Computed values

compound; symmetry; case; theory; remark; result
amorphous Ga-Zn-O with Ga:Zn = 1:1; -; "Ga atom (neighbours O at 1.82, 1.83, 1.84 and 2.10 Å; nearest metal Ga at 2.83 Å; 2.32 Å from the defect) at an O vacancy (charge +1; the missing O was bonded to 3 Ga; nearest metals Ga at 1.9 Å, Ga at 2.3 Å, Zn at 2.8 Å, Ga at 3.0 Å and Zn at 3.4 Å)"; r2SCAN; "not checked against measurements; a learned potential made the glass; this method's Ga and In couplings were 30 to 70% too small in two measured radicals; the isotropic part lacks core polarization; this form is never the stable one in HSE06"; "isotropic ⁶⁹Ga hyperfine coupling 65.6 MHz; principal ⁶⁹Ga hyperfine value (smallest in size) 61.4 MHz; principal ⁶⁹Ga hyperfine value (middle in size) 61.5 MHz; principal ⁶⁹Ga hyperfine value (largest in size) 73.9 MHz"
zinc-blende gallium arsenide; F-43m; I_As center, charge state +2, free-carrier scattering neglected, defect concentration 1 × 10²⁰ cm⁻³; PBEsol (partly with r2SCAN force constants) + T-matrix and Boltzmann transport; "the same calculation in r2SCAN missed its lab check on dopants that give free carriers; the defect's scattering is probably a little low"; lattice thermal conductivity at 300 K (with only the defect's force-constant change) 22.6 W/(m K)
gaseous PBr2; -; name: phosphorus dibromide; ωB97X-D3(BJ); -; zero-point energy 0.062 eV
gas-phase dissociative electron attachment e⁻ + VMe2 → VMe + CH3⁻; -; -; PBE0-D3(BJ)//ωB97X-D3(BJ); not checked against measurements; thermochemical threshold energy at 0 K 2.42 eV
amorphous In-Ga oxide (In:Ga = 1:1); -; "O atom (bonded to 2 In and 1 Ga; 3.46 Å from the defect) at interstitial H (charge -1; as H on metal; nearest metals In at 1.7 Å, In at 2.0 Å, Ga at 3.2 Å, Ga at 3.5 Å and In at 3.5 Å)"; LAK on r2SCAN geometries; "such values missed their lab check; a learned potential made the glass; usually not the lowest form at this charge; includes a lasting rearrangement of the glass"; quadrupole coupling C_Q of ¹⁷O 4.66 MHz
single Ni atom on unsupported 1H-phase WS2 monolayer with one substitutional O at an upper-face S site; -; -; rev-vdW-DF2 on r2SCAN+rVV10 geometries; not checked against measurements; "barrier to pass through the sheet from where it lands (from above) 4.06 eV; barrier to pass through the sheet from where it lands (from below) 4.55 eV"
α-cristobalite SiO2(101) surface with 4.9 single silanol groups per nm²; -; "band of the antisymmetric C-H stretch of CH3 bonded to N (the lower in wavenumber of 2 such; 3 modes per cell) at the reacting site after the step O-Hf(C5H5)(NMe2)2* → O-HfH(C5H5)(NMe2)* + MeN=CH2 (earlier: HfCp(NMe2)3 binds at O-H and loses NMe2 as HNMe2), simulation cell of 1.6 nm²"; r2SCAN+rVV10; "not checked against measurements; the product may have lower forms"; infrared intensity (per cell, field normal to the surface) 4.2 km/mol
LaAuGe; P63mc; r2SCAN-relaxed structure; HSE06; -; "product ρλ of resistivity and mean free path (constant mean free path, along a) 66.8 ×10⁻¹⁶ Ω m²; product ρλ of resistivity and mean free path (constant mean free path, along c) 173 ×10⁻¹⁶ Ω m²; product ρλ of resistivity and mean free path (constant mean free path, from the conductivity's mean over directions) 84.0 ×10⁻¹⁶ Ω m²"
amorphous InGaZnO4 (cooled at 3 K/ps); -; "Zn atom (bonded to 4 O; 3.73 Å from the defect) at an O vacancy holding one H (charge +1; as H on metal; the missing O was bonded to 2 Ga and 1 Zn; nearest metals Ga at 1.8 Å, Ga at 2.0 Å, Zn at 2.7 Å, Zn at 2.9 Å and Zn at 3.2 Å)"; r2SCAN; "such values missed their lab check; a learned potential made the glass"; "quadrupole coupling C_Q of ⁶⁷Zn -21.9 MHz; field-gradient asymmetry η 0.23"
gaseous NiCp(OH); -; name: (cyclopentadienyl)(hydroxo)nickel; ωB97M-V//ωB97X-D3(BJ); the singlet is spin-contaminated, so the true gap is probably about twice this; electronic energy of the singlet relative to the triplet 0.51 eV
the reactant complex of the gas-phase insertion ZrCl4 + SiCl2 → Zr(SiCl3)Cl3; -; singlet; ωB97X-D3(BJ); -; "Zr-Cl distance (bond that the reaction breaks) 2.67 Å; Zr-Cl Mayer bond order (bond that the reaction breaks) 0.42; Zr-Si distance (bond that the reaction forms) 3.27 Å; Zr-Si Mayer bond order (bond that the reaction forms) 0.03; Si-Cl distance (bond that the reaction forms) 2.24 Å; Si-Cl Mayer bond order (bond that the reaction forms) 0.84"
gas-phase dissociation Ir(C5Me5)(C2H4)2 → Ir(C5Me5)(C2H4) + C2H4; -; -; B2GP-PLYP-D3(BJ)//ωB97X-D3(BJ); not checked against measurements; bond dissociation energy at 0 K 2.20 eV
C; Fd-3m; Cu on C's site, charge +1, spin 1, about C3v symmetry, nucleus: Cu with 7 C at 1.79 to 2.48 Å, part of the defect and with the most spin; DD-PBE0 on HSE06 geometries; "transition-metal guests' couplings missed their lab check; much of the isotropic part may be the PAW potential's error; the orbital term is left out, and may be large"; isotropic ⁶³Cu hyperfine coupling a -67.6 MHz
Si(100)-(2×1), with one Cl on each dimer atom; -; reaction BCl3 → BCl2* + Cl* (opening one of the surface's Si-Si bonds), 1.18 nm² cell; r2SCAN+rVV10; this method missed its lab check on barriers; "activation barrier (from the adsorbed state) 2.94 eV; transition-state energy (relative to the separated reactants) 2.69 eV"
amorphous Ga2O3; -; "Ga atom (neighbours O at 1.82, 1.92, 1.94 and 1.95 Å; H at 1.77 Å; nearest metal Ga at 3.10 Å; 1.77 Å from the defect) at interstitial H (charge 0; as H on metal; nearest metals Ga at 1.8 Å, Ga at 2.3 Å, Ga at 2.7 Å, Ga at 3.0 Å and Ga at 3.0 Å)"; r2SCAN; "a learned potential made the glass; this method's Ga and In couplings were 30 to 70% too small in two measured radicals; the isotropic part lacks core polarization; this form is never the stable one in HSE06"; "isotropic ⁶⁹Ga hyperfine coupling -93.0 MHz; principal ⁶⁹Ga hyperfine value (smallest in size) -67.0 MHz; principal ⁶⁹Ga hyperfine value (middle in size) -105 MHz; principal ⁶⁹Ga hyperfine value (largest in size) -108 MHz"
monoclinic ZrO2; P21/c; Te on O's site, in its lowest form at each charge; r2SCAN; not checked against measurements; "relaxation volume (charge 0) 11.8 Å³; slope of the formation energy with tensile biaxial strain in the (001) plane (charge 0) -450 meV/%; slope of the formation energy with tensile strain under uniaxial stress along [100] (charge 0) -60 meV/%"
formation of the NCO⁻ fragment ion from gas-phase SiF2(NCO)⁻ by neutral loss of SiF2; -; -; ωB97M-V//ωB97X-D3(BJ); not checked against measurements; dissociation energy at 0 K 1.98 eV
GaN in the flat-layer P6_3/mmc-type hexagonal structure (planarity imposed), with Ca on 4.17% and Zr on 4.17% of cation sites; -; stress-free, Ga44Ca2Zr2N48 SQS supercell, one configuration; r2SCAN; not checked against measurements; energy relative to the wurtzite phase 417.0 meV per formula unit
clean Ru(0001) surface; -; "reaction Hf(NMe2)4 → Hf(NMe2)3* + NMe2* (Hf(NMe2)4 = tetrakis(dimethylamido)hafnium) at a full inhibitor layer of diethyl sulfide (bound by Et2S → C2H5S* + C2H5*; 2.5 per nm²), supercell area of 1.57 nm²"; optB88-vdW//r2SCAN+rVV10; "not checked against measurements; a product has no bond to the surface, and might desorb; includes a rearrangement of the surface; the inhibitors move aside, over an unknown barrier"; reaction energy (from the separated reactants to the adsorbed products) -0.20 eV
F on O's site in amorphous In-Ga-Zn oxide (In:Ga:Zn = 3:1:1); -; at an O site originally bonded to Ga at 2.00 Å, In at 2.19 Å, In at 2.32 Å, In at 2.34 Å, Fermi level at the conduction band minimum, against ½F2 and ½O2; HSE06 (relaxed in HSE06); "a learned potential made the glass; not checked against measurements; one site in one model"; "formation energy (charge +1) -1.17 eV; formation energy (charge -1) 0.20 eV"
ZrO2:B (Pca2₁, 12.5% cation-site substitution, 3.12% of O sites vacant for charge balance); -; stress-free, Zr28B4O62 SQS supercell, one configuration; r2SCAN+rVV10; the polar phase is strongly distorted; "effective coordination number of B 3.0; mean bond length of B 1.383 Å; effective coordination number of Zr 6.5; mean bond length of Zr 2.136 Å; effective coordination number of O 2.8; mean bond length of O 1.984 Å"
a-InGaZnO (In:Ga:Zn = 2:1:1); -; "H atom (neighbours Zn at 1.69 Å (which has 4 O), In at 2.07 Å (5 O); nearest O at 2.32 and 2.45 Å) at interstitial H (charge 0; as H on metal; nearest metals Zn at 1.7 Å, In at 2.1 Å, Zn at 2.6 Å, In at 2.8 Å and In at 3.0 Å)"; HSE06 on r2SCAN geometries; "a learned potential made the glass; the structure isn't a minimum in HSE06; this form is never the stable one in HSE06"; "isotropic ¹H hyperfine coupling 676 MHz; principal ¹H hyperfine value (smallest in size) 673 MHz; principal ¹H hyperfine value (middle in size) 676 MHz; principal ¹H hyperfine value (largest in size) 681 MHz"
Si-terminated bare CoSi2(111) surface (outermost trilayer Si-Co-Si); -; "Cl atom (in Cl3Mo; bonded to Mo, and to Si of the surface; one of 3 alike) of reacted MoCl5 (split into Cl3Mo (on Co and Si), Cl (on Co and Si) and Cl (on Si)), surface concentration Γ = 0.91 nm⁻²"; RPBE ΔSCF on r2SCAN+rVV10 geometries; "not checked against measurements; other products may be lower"; core-level Cl 2p3/2 binding-energy shift (relative to Cl bonded to H in gaseous HCl, after adding the adsorbate-free surface's work function) -3.78 eV
monolayer MoSe2 on monolayer WSe2 at 0° twist with AbA CaC stacking; -; stacking sequence read from the bottom up, capital letters denote anions, lattice-matched by strain; optB86b-vdW; not checked against measurements; "electrostatic potential step (vacuum above minus below) 11.0 mV; interlayer shear mode of rigid layers 16.0 cm-1; interlayer breathing mode of rigid layers 27.1 cm-1"